Simulation summary

At the HSE06 hybrid DFT level, BaSiO3 in R-3m shows a calculated least direct gap of 5.59 eV.